Simulation summary

We ran r²SCAN on TiAlCo4 (F-43m) (remark: doubtful) and found that its formation energy is -0.27 eV atom⁻¹.
We ran r²SCAN on ZnWN2 (P63mc, No. 186) and found that its formation energy is -0.44 eV atom⁻¹.
When HfTa2V3C3 (P3m1, No. 156) is calculated with r2SCAN+SOC, the formation energy is -0.59 eV atom⁻¹.
When Cd2SSe (Cm, No. 8) is calculated with PBEsol, the formation energy is -0.60 eV atom⁻¹.
We ran HSE06 on MgCuAl (Cmcm, No. 63) (remark: doubtful: it includes the strain energy of another functional's geometry) and found that its formation energy is -0.15 eV atom⁻¹.
We ran r²SCAN on Ga5B3Sb8 (R3m, No. 160) and found that its formation energy is 0.13 eV atom⁻¹.
We ran BEEF-vdW on Pt3Pd3Ag3InGa2 (Cmm2) and found that its formation energy is -0.34 eV atom⁻¹.
When CdZn3STe3 (Amm2, No. 38) is calculated with r²SCAN, the formation energy is -0.63 eV atom⁻¹.
We ran PET-MAD-S 1.6 (machine-learned potential) on Ca2HfZrSb2P2 (P2/m, No. 10) and found that its formation energy is -1.11 eV atom⁻¹.
We ran PET-MAD-S 1.6 (machine-learned potential) on CsNaZrF6 (P312) and found that its formation energy is -3.67 eV atom⁻¹.
We ran WC on Cr2MoFe (R-3m, No. 166) (remark: doubtful: it includes the strain energy of another functional's geometry) and found that its formation energy is 0.16 eV atom⁻¹.
We ran OFR2 on Ir2RhAl3 (Cmmm) and found that its formation energy is -1.00 eV atom⁻¹.